At the r²SCAN level, Pt6Ge2S (P-62m, #189) shows an enthalpy of formation of -0.14 eV atom⁻¹. According to PBEsol, Mg2CdZn2Se5 (magnesium cadmium zinc selenide) (Imm2, #44) has a static relative permittivity of 9.2. According to r²SCAN+D3(BJ)-ATM, LaY3O6 (lanthanum yttrium oxide) (R3, #146) (remark: without LO-TO splitting) has a highest phonon wavenumber at q = 0 (without LO–TO splitting) of 593 cm-1. According to r²SCAN, ScZrIn intermetallic (P6_3/mmc, #194) has a (ρλ)_c of 6.943 10⁻¹⁶ Ω m². According to SevenNet-0 (machine-learned potential), ScInW2N6 (scandium indium tungsten nitride) (Pm, #6) (-3% biaxial strain parallel to (100)) has a V/N of 13.9 Å³/atom. At the HSE06 level, Cu2Al2SeS3 (C2, #5) (+2% strain along the [010] axis, no transverse cell relaxation) (remark: without LO-TO splitting) shows a highest phonon wavenumber at q = 0 (without LO–TO splitting) of 427 cm-1. At the r²SCAN level, Cd2InAl3O8 (cadmium indium aluminum oxide) (R-3m, #166) shows an enthalpy of formation of -2.43 eV atom⁻¹. According to HSE06, Mg3BN3 (P4/mmm, #123) (+1.5% biaxial strain parallel to (001)) has a strain perpendicular to the (001) plane of -0.546 %. At the r²SCAN level, CoRuAu2 intermetallic (I-4m2, #119) (cell parameters taken from RuRhAu2) shows a mean density of states in a window of roughly ±0.2 eV centred on EF of 0.665 states/eV per atom, a mean carrier speed at the Fermi energy of 3.633 10⁵ m/s, a DOS spin polarization near EF of -59.74 % and a maximum atom-resolved spin moment of 2.199 μB. At the LDA level, SrCuTeF (P4/nmm) (+2.4% uniaxial strain along [100], other dimensions held) shows a theoretical band gap of 1.22 eV. According to LDA, WRh3 intermetallic (Pm-3m, #221) has an enthalpy of formation of -0.25 eV atom⁻¹. According to DD-PBE0, Sr2AlNbO6 (Fm-3m) (+0.8% uniaxial strain along [110]) has a theoretical direct gap Eg,dir of 5.113 eV.